Simulation summary

With r2SCAN+rVV10, we obtain for Hg<sub>2</sub>GaBr (P2<sub>1</sub>/m, monoclinic) a density of states at the Fermi energy including spin-orbit interaction of 0.13 per eV per atom. Calculations on Ca3Pd4Sb4 (Immm) with r2SCAN yield a density of states at the Fermi energy including spin-orbit interaction of 0.37 per eV per atom.